Crystal & Case & Theory & Remark & Result \\
\hline
amorphous HfO2 with 6.7 F per nm² & C atom (bonded to 3 H and C) of intact adsorbed acetic acid, coverage 0.84 per nm² & r2SCAN on r2SCAN+rVV10 geometries & one small patch, and a learned potential made the glass; the surface is metastable, as it has a lower form; at best metastable, as a reacted form is lower; a bond of the surface opens & Bader charge of C (ground state) 0.04 e; Bader charge of C (with the core hole, counting its charge) -1.12 e; adsorbate's gain of Bader electrons with the core hole (which overstates the charge transfer) 0.10 \\
amorphous SiO2 surface with an OH density of 4.1 nm⁻² & reaction O-H* + SiMe3(NMe2) → O-SiMe3* + HNMe2 (first ligand exchange), lateral cell area of 1.45 nm² & rev-vdW-DF2//r2SCAN+rVV10 & r2SCAN+rVV10 missed its lab check on barriers; a barrierless path may exist; a higher saddle may lie on the way; one patch of a glass that a learned potential made; the saddle covers only a later part of the step; the saddle covers only part of the step & reverse barrier (from the adsorbed products) 0.80 eV \\